First-principles data

added La atom in a-Si₄O₅N₂, charge +2, mean over cells' lowest sites
functional: r2SCAN
remark: this method missed its lab check; a learned potential made the glass; charge or spin leaves the guest in some cells
distance from La to its nearest atom: 2.31 Å